| Compound | Symmetry | Method | Calculated band gap [eV] |
|---|---|---|---|
| Ca15Tc(O2)16 | I4/mmm | DFT-HSE06 | 3.13 |
| RbSr3Cu11CoO16 | C2/m | DFT-HSE06 | 2.27 |
| Zn3PdO4 (zinc palladium oxide) | P42/mmc | DFT-HSE06 | 1.79 |
| MnAl30GeO48 | P1 | DFT-HSE06 | 4.47 |
| Li7Sr8Mg3Ga8Al14N31 | P1 | DFT-r2SCAN | 2.71 |
| Ba2Hf3O8 (barium hafnium oxide) | C2/m | DFT-HSE06 | 5.70 |
| (As4S6)(S8)3 | P1 | r²SCAN+D4 | 2.72 |
| Ga8Al7Ge2SiAs14 | Cm | DFT-r2SCAN | 0.00 |
| La2Ti3O9 (lanthanum titanium oxide) | P2/m | DFT-r2SCAN | 2.22 |
| InAl3Sb4 (indium aluminum antimonide) | Pmm2 | HSE06 with spin-orbit coupling | 1.14 |
| AgZn2GaSe4 (silver zinc gallium selenide) | I-42m | DFT-HSE06 | 1.89 |
| YAuTe2 (yttrium gold telluride) | P3m1 | DFT-HSE06 | 1.09 |